Simulation summary

At the r²SCAN+D3(BJ) level, SnAu₂F₈ (P-1, no. 2) shows a volume of 14.5 Å³ per atom.
At the HSE06 level, Ga₂MnWO₈ (Cmmm, no. 65) shows a mean electron mass of 0.47 electron masses.
At the PBEsol level, a (100) slab of Hf₄VN₄ (I4/m, no. 87) (t_film = 10.3 Å) shows a work function of 2.66 eV.
According to HSE06, a (10-11) slab of CaZn₂Bi₂ (P-3m1, no. 164) (t_film = 10.4 Å) has an ionization potential of 4.14 eV.
According to r2SCAN, HfTa3C2As2 (P3m1) has a lattice constant a of 3.347 Å and a lattice constant c of 11.96 Å.
At the optB88-vdW level, Hf2N (Pnnm) shows a density of states within about 0.2 eV of the Fermi level of 0.445 states/eV per atom.
According to PBEsol, AgFeI₄ (I-4, no. 82) (remark: not the ground state) has an elastic constant C33 of 15.01 GPa, an elastic constant C44 of 6.71 GPa, a largest spin moment on one atom of 3.477 μB and a Poisson's ratio (Hill average) of 0.262.
According to PBEsol+D3(BJ), a (11-20) slab of ordered InP₀.₇₅As₀.₂₅ (R3m, no. 160) (t_film = 8.4 Å) has an ionization potential of 5.12 eV.
According to PBEsol, Y₂PtGa₂ (C2/m, no. 12) has a lowest optical phonon at the zone centre (negative if imaginary) of 68.83 cm⁻¹.
According to M08-SO, ordered Hg₀.₅Zn₀.₅O (I-42d, no. 122) (remark: doubtful) has a calculated widest gap near the Fermi level of 2.433 eV and a calculated gap between filled and empty levels of 2.433 eV.
According to r²SCAN0, LiScSi₂O₆ clinopyroxene (C2/c, no. 15) has a calculated widest gap near the Fermi level of 8.335 eV and a calculated gap between filled and empty levels of 8.335 eV.
At the HSE06 level, Ti-site Ta in Ti₂GaN (P6₃/mmc, no. 194) (1 of 16 replaced) shows a density of states within about 0.4 eV of the Fermi level of 0.306 states/eV per atom.
At the optB88-vdW level, a neutral Ir vacancy (next to 10 Ir and 2 Mo) in MoIr₇ (Fm-3m, no. 225) (32-site supercell, μ_Ir at the Ir-rich limit) (remark: doubtful: it includes the strain energy of another functional's geometry) shows a defect formation energy of 2.32 eV.
At the PBEsol level, a neutral Al vacancy (next to 12 Al, 1 Ru and 1 Y) in YRuAl₁₁ (P-1, no. 2) (cell size N_atoms = 26) shows a density of states within about 0.4 eV of the Fermi level of 0.400 states/eV per atom.
According to r2SCAN, a neutral Pd vacancy (site 4 of 4) in Ti2NbPd9 (P4/mmm) (48-atom cell, from the pure elements) has a defect formation energy of 2.10 eV.
At the HSE06 level, Zr₅Al₂Sb (Fmmm, no. 69) shows a density of states within about 0.4 eV of the Fermi level of 0.791 states/eV per atom.